Simulation summary

## Ni2SnAs (P-6m2, no. 187)
r²SCAN results
bulk modulus B0: 137 GPa

## NaCa2Y2AsS4 (C2/m, no. 12)
r2SCAN+rVV10 results
bulk modulus B0: 64 GPa